First-principles data

1. isolated Cu adatom on Co(0001) whose top layer contains W at a fraction of 1/4: transition-state theory on r2SCAN+rVV10 with RPBE's prefactor (remark: not checked against measurements; the added element's arrangement is assumed) hopping rate per path in the easiest direction at 25 °C 3.5e+07 s⁻¹, hopping rate per path in the easiest direction at 100 °C 3e+08 s⁻¹, hopping rate per path in the easiest direction at 250 °C 3.5e+09 s⁻¹, hopping rate per path in the easiest direction at 400 °C 1.4e+10 s⁻¹
2. α-Al2O3 [R-3c, #167], H–Mg defect pair (H_i–Mg_Al), global-minimum configuration found for each charge state: HSE06 (remark: the pair may not be bound; not checked against measurements) formation enthalpy change ΔHf of the defect (q = -2, EF = E_VBM) at -1.5% hydrostatic volumetric strain 257 meV, formation enthalpy change ΔHf of the defect (q = -2, EF = E_VBM) at +1.5% hydrostatic volumetric strain -257 meV, ΔE_form (-2% biaxial strain, (001) plane, q = -2, EF at VBM) 706 meV, ΔE_form (+2% biaxial strain, (001) plane, q = -2, EF at VBM) -1134 meV, change in defect formation energy at -1% strain under uniaxial stress along [100] for charge state -2, most favorable orientation, Fermi level at the VBM 103 meV, change in defect formation energy at +1% strain under uniaxial stress along [100] for charge state -2, most favorable orientation, Fermi level at the VBM -228 meV
3. the reaction BC* → B* + C* on Al/Sc-terminated Al3Sc(111): harmonic transition-state theory on RPBE//rev-vdW-DF2 (remark: the surface itself rearranges; an adsorbed atom has sunk below the surface) log10 of the reverse rate coefficient in s⁻¹ per surface site at 300 °C, for unit coverages of the reacting species 6.6
4. Ru (0001), bare, RuO4 adsorbed on a full inhibitor layer of butanal (bound by butanal → C4H7O* + ½ H2; 3.8 per nm²), less one molecule per cell,, 1.57 nm² surface unit cell: transition-state theory on r2SCAN+rVV10 (remark: not checked against measurements; with estimated vibrations) Arrhenius activation energy Ea,des for desorption of the intact molecule, T = 250 °C 4.32 eV, log10 of the pre-exponential factor for molecular desorption in s⁻¹ at 250 °C 17.7, log10 of the rate constant for non-dissociative desorption in s⁻¹ at 150 °C -33.7, log10 of the rate constant for non-dissociative desorption in s⁻¹ at 250 °C -23.9, log10 of the rate constant for non-dissociative desorption in s⁻¹ at 350 °C -17.2
5. loss of one I atom from adsorbed AlClI2 to the Al/Co-terminated CoAl(110) surface, leaving AlClI* and I*: harmonic transition-state theory on r2SCAN+rVV10//rev-vdW-DF2 (remark: the same calculation in rev-vdW-DF2 missed its lab check on barriers; the slab's lower magnetic state isn't used) log10 of the reaction probability per incident gas molecule at 300 °C 0.0
6. Cl atom elimination from SO2Cl upon gas-phase electron capture to leave the SO2⁻ anion: PBE0-D3(BJ)//ωB97X-D3(BJ) (remark: not checked against measurements) thermochemical threshold at 0 K -0.55 eV
7. Ba2PdP3 [P21/c], r2SCAN structure, axes a < b < c: r2SCAN + Boltzmann transport with a constant mean free path (remark: not checked against measurements; without dispersion, so weakly bound layers or chains may lie too far apart) orbital MR (B ⊥ I, Bλ = 100 T nm, three-axis average) 4.2 %, orbital MR (B ⊥ I, Bλ = 1000 T nm, three-axis average) 87 %, longitudinal orbital MR (three-axis average, field × mean free path = 100 T nm) 2.6 %, longitudinal orbital MR (three-axis average, field × mean free path = 1000 T nm) 41 %
8. SiBr2N(CH3)2* → N(CH3)2* + SiBr2* on the Si-terminated TiSi(210) surface (b < c < a): optB88-vdW//rev-vdW-DF2 (remark: the same calculation in rev-vdW-DF2 missed its lab check) activation energy from the adsorbed reactant 0.74 eV